hydroxylated (101) surface of α-cristobalite SiO2, 4.9 OH nm⁻², all single silanols, reaction O-WCl3(OH)* + H2O → O-WCl2(OH)2* + HCl (co-reactant's ligand exchange; following O-H* + WCl5 → O-WCl4* + HCl and then O-WCl4* + H2O → O-WCl3(OH)* + HCl; the grafted W is bonded to one O and one OH of the surface), cell cross-section 1.63 nm² parallel to the surface | ωB97M-V//r²SCAN+rVV10 (remark: r2SCAN+rVV10 missed its lab check on barriers; a higher saddle may lie on the way; a lower path may exist) | Ea from the adsorbed state 1.15 eV | apparent barrier referenced to separated reactants -0.02 eV | Eb,rev referenced to the adsorbed products 0.14 eV | overall energy barrier including desorption (largest rise from any state to a later one) 1.41 eV